DFT results

Aurivillius-phase SrBi2Ta2O9 in Cmc21, Sn on Bi's site by r²SCAN with HSE06 band edges (remark: this method missed its lab check) => highest stable charge 1 e, lowest stable charge -1 e
ZnInGaO₄ in R3m, F interstitial by DD-RSH-CAM (remark: a lower state may be missing; a further charge may be stable; this method missed its lab check) => highest stable charge 1 e, lowest stable charge -1 e
hexagonal BN, Se substituting for N by DD-RSH-CAM (remark: this method missed its lab check) => highest stable charge 1 e, lowest stable charge -1 e
yttrium aluminum garnet (Y₃Al₅O₁₂), As substituting for Al, lattice site of multiplicity 16 and Wyckoff letter a, bonded to 6 O, bond lengths averaging 1.92 Å by DD-RSH-CAM (remark: a further charge may be stable) => highest stable charge 2 e, lowest stable charge 0.00 e
HfZrO₄ in Cmmm, Si substituting for Zr by r²SCAN with HSE06 band edges (remark: a further charge may be stable) => highest stable charge 2 e, lowest stable charge 0.00 e
cubic CaF₂, Zn interstitial by r²SCAN with HSE06 band edges (remark: a lower state may be missing; a further charge may be stable) => highest stable charge 2 e, lowest stable charge -2 e
t-ZrO₂, S substituting for O by DD-RSH-CAM (remark: a further charge may be stable) => highest stable charge 6 e, lowest stable charge 0.00 e
hexagonal La₂O₃, F interstitial by HSE (remark: a lower state may be missing; a charge may not be stable; the guest may have taken a host atom's site; this method missed its lab check) => highest stable charge 3 e